Simulation summary

monoclinic PtZn$_4$Ag$_4$ [No. 8]; hybrid DFT (HSE06) (remark: doubtful: the cell and its end members may not have kept one structure); formation energy referenced to the I4/mmm phases of PtZn$_8$ and PtAg$_8$ -56.69 meV/atom